Simulation summary

Gd4Zr3O12 (space group P-1), neutral vacancy on the oxygen sublattice (V_O), O-rich chemical potentials, position 2i, (x, y, z) = (0.17, 0.43, 0.57)
functional: DFT (r2SCAN)
formation energy: 6.59 eV

zero-dimensional perovskite Cs4PbBr6 (space group R-3c), neutral Br vacancy, Br-rich
functional: r2SCAN+rVV10
formation energy: 3.34 eV

CuZrF6·4H2O (space group P21/c), neutral vacancy on the hydrogen sublattice (V_H), 4e site (0.24, 0.71, 0.48), under H-rich conditions
functional: r2SCAN+rVV10
formation energy: 2.62 eV

CoBi3 (space group P21/c), neutral vacancy on the cobalt sublattice (V_Co), cobalt-rich environment
functional: r2SCAN+rVV10
formation energy: -0.18 eV

Cu3Mo2O9 (space group P-1), neutral vacancy on the oxygen sublattice (V_O), O-rich chemical potentials, position 2i, (x, y, z) = (0.03, 0.02, 0.33)
functional: DFT (r2SCAN)
formation energy: 2.43 eV

GaAlAsP (space group R3m), neutral vacancy on the gallium sublattice (V_Ga), gallium-rich environment
functional: DFT (r2SCAN)
formation energy: 4.75 eV

Y4TiSi2O9F6 (space group Cmcm), neutral F vacancy, site 4c at 0 0.3 0.25, F-rich
functional: DFT (r2SCAN)
formation energy: 4.78 eV

ZnAlON (space group Pmc21), neutral vacancy on the zinc sublattice (V_Zn), zinc-rich environment
functional: DFT (r2SCAN)
formation energy: 4.22 eV